Simulation summary

At the ωB97X-D3(BJ) level, the encounter complex in the gas-phase protolytic reaction of Ti(CH$_3$O)Br$_3$ with CH$_3$OH yielding Ti(CH$_3$O)$_2$Br$_2$ and HBr (S = 0) shows a length of the Ti–Br bond that is cleaved in the reaction of 2.42 Å, a MBO of the Ti–Br bond that breaks in the reaction of 0.93, a length of the H–O bond that is cleaved in the reaction of 0.97 Å, a MBO of the H–O bond that breaks in the reaction of 0.94, a Ti–O distance (bond formed in the reaction) of 2.20 Å and a Ti-O MBO (bond formed on reaction) of 0.33.
According to ωB97X-D3(BJ), the transition state for gas-phase ligand exchange between TiBr$_4$ and TiCl$_4$ to give TiBr$_3$Cl and TiBrCl$_3$ (singlet channel, step 2 out of 2) has a Ti–Br distance (bond formed in the reaction) of 2.36 Å and a Ti-Br MBO (bond formed on reaction) of 1.01.